{"formula": "tetragonal MgHg2", "sg": "I4/mmm, No. 139", "xc": "r2SCAN meta-GGA", "Mg-site Vzz [×10²¹ V/m²]": -1.37, "η of the EFG at Mg": 0.00, "magnitude of the Mg quadrupole coupling constant [MHz]": 6.57, "highest nuclear quadrupole resonance frequency of magnesium [MHz]": 1.97}